DFT results

| Formula | Symmetry | Case | Functional | Volume per atom [Å³ per atom] |
|---|---|---|---|---|
| InAlTe$_{3}$ (indium aluminum telluride) | Pm$\bar{3}$m | - | SevenNet-0 (machine-learned potential) | 34 |
| Ir$_{3}$Te$_{4}$ (iridium telluride) | R$\bar{3}$m | (11$\bar{2}$0)-plane biaxial strain: +1.6% | PET-OMat-S (machine-learned potential) | 24 |
| BaLaAuTe$_{3}$ (barium lanthanum gold telluride) | Cmcm | - | GGA-PBEsol | 32 |
| Mg$_{2}$ZnO$_{3}$ (magnesium zinc oxide) | I4/mmm | (100)-plane biaxial strain: -1% | DFT-LDA | 9 |